DFT results

r²SCAN run on Ba₂SrHf₃O₉ [Cmmm], using the Ba₂SrTi₃O₉ cell parameters finished: calculated smallest direct gap = 4.362 eV